Calculations on Ba2Mg17 (R-3m) with DFT-r2SCAN yield a second-order elastic constant C11 of 64.2 GPa, a second-order elastic constant C12 of 18.6 GPa, a second-order elastic constant C13 of 13.7 GPa, a second-order elastic constant C33 of 70.5 GPa, a second-order elastic constant C44 of 20.4 GPa and a second-order elastic constant C14 of -1.0 GPa.
Calculations on TlBa6I5 (C2/m) with r2SCAN+rVV10 yield an atomic volume of 43.3 A^3/atom.